Calculated properties

Crystal & Space group & Case & Theory & Remark & Result \\
\hline
non-crystalline In–Ga–Zn oxide with [In]:[Ga]:[Zn] = 3:1:2 & - & O atom (bonded to 3 In and 1 Ga; 3.76 Å from the defect) at interstitial H (charge -1; as a hydroxyl; nearest metals Zn at 2.6 Å, In at 2.8 Å, Ga at 2.8 Å, In at 2.8 Å and Zn at 2.9 Å) & r2SCAN meta-GGA & such values missed their lab check; a learned potential made the glass; it may ionize in a larger cell; metals trap two of the electrons, and in HSE06 such forms are almost never as stable as charge +1 & ¹⁷O C_Q -2.62 MHz; EFG asymmetry parameter η 0.57 \\
scission of the Si-N bond of SiF$_3$-NHSiH$_3$ (a Si3N4 model cluster) by OH⁻ in aqueous solution & - & with 2 extra explicit water molecules and 1 M etchant, via an associative route other than the lowest route identified & ωB97M-V/SMD//B3LYP-D4 & this method missed its lab check; ωB97M-V's Si-N barriers are far below those from measured etch rates & effective activation Gibbs energy at 25 °C (maximum rise above the lowest preceding minimum, reactants included) 69.5 kJ mol⁻¹ \\
gaseous GaMe(NEt2) & - & name: (diethylamido)(methyl)gallium & CCSD(T)//ωB97X-D3(BJ) & not checked against measurements & ionisation energy (vertical) 7.05 eV; adiabatic ionization energy (AIE) 5.70 eV; vertical electron affinity EA_v 0.78 eV; electron affinity (adiabatic) 1.34 eV; vertical detachment energy (VDE) of the anion 1.67 eV \\
α-cristobalite SiO2(101) with 4.9 single silanols per nm² & - & reaction O-Mn(C5H5)* + H2O + H2O → O-Mn(OH)* + CpH + H2O (co-reactant's ligand exchange; following O-H* + MnCp2 → O-Mn(C5H5)* + CpH; the grafted Mn is bonded to one O and one OH of the surface), 1.63 nm² cell & r2SCAN+rVV10 & a second program differs on some of this step's energies; the reference surface isn't in its lowest form; the reference surface relaxed to a lower form & interatomic distance of the newly created Mn-O bond in the reaction product 1.88 angstrom \\
gaseous As(OEt)2 & - & name: diethoxoarsenic & G0W0@ωB97X-D3(BJ)//ωB97X-D3(BJ) & not checked against measurements & binding energy of the occupied level numbered 19 from the HOMO, degenerate sets counted once 19.1 eV; binding energy of the occupied level numbered 20 from the HOMO, degenerate sets counted once 20.5 eV; binding energy of the occupied level numbered 21 from the HOMO, degenerate sets counted once 20.8 eV; binding energy of the occupied level numbered 22 from the HOMO, degenerate sets counted once 24.2 eV; binding energy of the occupied level numbered 23 from the HOMO, degenerate sets counted once 30.4 eV; binding energy of the occupied level numbered 24 from the HOMO, degenerate sets counted once 31.2 eV \\
loss of one CH$_3$CH(CH$_2$)CH$_3$ ligand from Al(CH$_3$CH(CH$_2$)CH$_3$)2(Cp)* to give Al(CH$_3$CH(CH$_2$)CH$_3$)(Cp)* and CH$_3$CH(CH$_2$)CH$_3$* on the Al/Ir termination of IrAl(110) & - & - & harmonic transition-state theory on optB88-vdW//rev-vdW-DF2 & the same calculation in rev-vdW-DF2 missed its lab check on barriers; an adsorbate's ring lies on the surface, and has nearly left its metal & log₁₀ of the forward rate constant k$_f$ (s⁻¹) at 200 °C 8.0; log₁₀ of the forward rate constant k$_f$ (s⁻¹) at 300 °C 8.9; log₁₀ of the forward rate constant k$_f$ (s⁻¹) at 400 °C 9.6; common logarithm of the rate constant of the back reaction in s⁻¹ per site, at 300 °C and unit coverages 4.8 \\
ZrSiO$_4$ & I4$_1$/amd, no. 141 & point defect Ti$_{i}$ & DD-RSH-CAM & a lower state may be missing; less sure for a partly filled d or f shell; the carriers may be the host's own; a charge may not be stable; this method missed its lab check & ε(0/2−) − E$_v$ 7.12 eV; E$_c$ − ε(0/2−) 0.88 eV \\
HfZrO4 & Pc & N on O's site next to Ti on Hf's site, polar orthorhombic phase, Hf and Zr in alternate (001) planes, charge +1, on the O site with 2 Hf at 2.04 to 2.14 Å and 1 Zr at 2.17 Å, atom: Ti with 6 O at 1.92 to 2.18 Å and 1 N at 2.09 Å, part of the defect & PBEsol ΔSCF on r2SCAN geometries & such values missed their lab check, which had only other elements & Ti 2p core-level shift with respect to Ti_Hf in the 0 charge state -0.25 eV \\
m-ZrO$_2$ & - & C$_{O}$–Sc$_{Zr}$ center, charge +1, spin 1, on the O site with 3 Zr at a mean 2.09 Å, about C1 symmetry, nucleus: C with 1 O at 1.31 Å, 1 Sc at 2.37 Å and 3 Zr at 2.37 to 2.83 Å, part of the defect and with the most spin & r2SCAN on HSE06 geometries & - & local spin population from Voronoi analysis 1.179 electrons \\
Rh & Fm$\bar{3}$m, no. 225 & cleavage fracture on a (111) plane decorated with Sb_Rh substitutional defects, Sb areal density 4.0 nm⁻², i.e. 1 per 4 in-plane primitive cells, uncharged cell, interlayer spacing 2.19 Å at the cut & r2SCAN meta-GGA & - & unrelaxed W$_{sep}$ at large separation 3.701 J/m² \\
amorphous Ga-Zn-O with Ga:Zn = 5:1 & - & Ga atom (neighbours O at 1.90, 1.92, 1.94 and 2.05 Å; H at 1.60 Å; nearest metal Ga at 2.80 Å; 1.6 Å from the defect) at two interstitial H from a split H2 (charge 0; as one H on metal and a hydroxyl; the metals nearest to either H are Ga at 1.6 Å, Ga at 2.4 Å, Ga at 2.5 Å, Zn at 2.8 Å and Ga at 3.0 Å) & r2SCAN meta-GGA & such values missed their lab check; a learned potential made the glass & C_Q(⁷¹Ga) 20.0 MHz; EFG asymmetry parameter η 0.62 \\
Ru$_2$Al$_3$ & I4/mmm, no. 139 & vacancy-assisted In migration, substituting for Al, as a complex with a vacant Al site & optB86b-vdW on r2SCAN geometries & not checked against measurements; an upper bound; activation energies built on it missed their lab check & in-plane migration barrier, (001) plane 1.30 eV; upper bound on the barrier to 3D long-range migration, E$_m$ 3.62 eV; highest saddle-point energy for solute jumps, relative to the most stable solute–vacancy pair 0.57 eV \\
gaseous SiCpCl2 & - & name: dichloro(cyclopentadienyl)silicon & binary-encounter-Bethe (BEB) theory on G0W0 levels//ωB97X-D3(BJ) & not checked against measurements & electron-impact TICS at 10 eV 0.334 Å²; electron-impact TICS at 12 eV 1.12 Å²; electron-impact TICS at 15 eV 3.69 Å²; electron-impact TICS at 20 eV 8.70 Å²; electron-impact TICS at 30 eV 15.7 Å²; electron-impact TICS at 50 eV 21.0 Å² \\
added Co atom in a-Al$_3$O$_3$N & - & Fermi energy at midgap & PBEsol on r2SCAN geometries & not checked against measurements; a learned potential made the glass & equilibrium charge state 1 e \\
β-ZrF4(100) with one added ZrF4 unit & - & reaction Zr* + 4 F* + 3 HBr(g) → ZrFBr3(g) + 3 HF(g) at the added Zr atom (originally bonded to 6 F), 1.54 nm² cell & RPBE//r2SCAN+rVV10 & r2SCAN+rVV10 missed its lab check on which materials etch & ΔE$_{rxn}$ per atom removed (overall reaction) 0.50 eV \\
amorphous In-Zn-O with In:Zn = 1:2 & - & Zn atom (bonded to 4 O; 2.52 Å from the defect) at interstitial H (charge -1; as a hydroxyl; nearest metals Zn at 2.3 Å, Zn at 2.5 Å, In at 2.6 Å, In at 2.6 Å and In at 2.8 Å) & r2SCAN meta-GGA & such values missed their lab check; a learned potential made the glass; it may ionize in a larger cell; metals trap two of the electrons, and in HSE06 such forms are almost never as stable as charge +1; includes a lasting rearrangement of the glass & electric quadrupole interaction constant C_Q(⁶⁷Zn) -19.0 MHz; EFG asymmetry parameter η 0.40 \\
CH$_3$CH(CH$_3$)OH adsorbed on (CH$_3$)$_3$CN-precovered Mo(110) with 2.9 (CH$_3$)$_3$CN per nm² & - & slab area 1.75 × 10⁻¹⁴ cm² per cell & RPBE//rev-vdW-DF2 & the same calculation in rev-vdW-DF2 missed its lab check on clean surfaces; the clean surface's cell may differ in width & change in E$_{ads}$ with respect to the pristine surface (positive = less strongly bound) 1.09 eV \\
slab model of the monoclinic Hf$_{0.5}$Zr$_{0.5}$O$_2$ ($\bar{1}$11) surface (P21/c, free-standing, 6 cation layers) & - & Hf and Zr in alternate planes, with 2 H2O taken up on each face, doped with 1 Ti for Hf per 44 Å² cell, dopants in the middle layers & one-shot HSE06 on r2SCAN+rVV10 orbitals and geometries & not checked against measurements & dissolution energy of rutile TiO$_2$ with displaced host cations forming monoclinic HfO$_2$ 0.412 eV per Ti \\
6L MoS$_2$ with layer sequence AbA–BcB–CaC–BcB–CaC–BcB (bottom to top) & - & stacking written from the bottom layer up, anion sites capitalized & rev-vdW-DF2 with spin-orbit coupling & not checked against measurements & layer 5 contribution to the CBM (layers counted from the bottom) 11 %; layer 6 contribution to the CBM (layers counted from the bottom) 4 % \\
gas-phase dissociative electron attachment e⁻ + SiBr(OMe)3 → Si(OMe)3⁻ + Br & - & - & CCSD(T)//ωB97X-D3(BJ) & not checked against measurements & minimum energy thermochemically required for the reaction at 0 K 2.99 eV \\
bond scission in CH$_2$NH$_2$* to give CH$_2$* and NH$_2$* on NiSi(010) with a mixed Ni–Si termination (axis convention b < a < c) & - & - & rev-vdW-DF2 & not checked against measurements & reaction energy E$_{rxn}$, non-interacting separate adsorbates -0.42 eV \\
ZnTe & - & point defect Bi$_{Te}$, under the most favourable growth conditions for the dopant, Δμ_Bi = 0 eV and Δμ_Te = -1.07 eV relative to the elemental phases & r2SCAN+rVV10 with HSE06 band edges & not checked against measurements & formation energy at the VBM for charge state +1 0.92 eV; formation energy at the VBM for charge state 0 1.14 eV; formation energy at the VBM for charge state -1 1.80 eV; formation energy ΔE$_f$ with the Fermi level at the center of the bandgap 0.64 eV \\
non-crystalline In–Ga–Zn oxide with [In]:[Ga]:[Zn] = 2:1:1 & - & In atom (bonded to 6 O at 2.14 to 2.28 Å), quenched sample no. 8, free of defects & r2SCAN with semicore states & such values missed their lab check, which had only other elements; a learned potential made the glass & ¹¹⁵In quadrupolar coupling constant C_Q -157 MHz \\
Ga$_2$O$_3$ (amorphous) & - & Ga atom (bonded to 4 O at 1.80 to 1.90 Å) (the lower in coupling of 2 such), quenched sample no. 8, free of defects & r2SCAN with semicore states & such values missed their lab check; a learned potential made the glass; the sign means little, as η is near 1 & C_Q(⁷¹Ga) 19.9 MHz \\